DFT results

(001) tetragonal BiOI surface
functional: band alignment (HSE06, as a correction to r2SCAN+rVV10)
energy difference E_C − E(H⁺/H₂) at pH 7 (HSE06, vacuum scale): -0.40 eV
depth of the valence band edge below the water oxidation level at pH 7 with the HSE06 hybrid functional: 1.60 eV
minimum HSE06 band-edge margin of the lowest-energy surface for straddling the water redox potentials at neutral pH: -0.40 eV